Calculated properties

Task: estimate the PET-OMAD-S (machine-learned potential) result for Nb₂TaSi₄Ge₂ (P1).
Answer: formation energy from the elements -0.54 eV per atom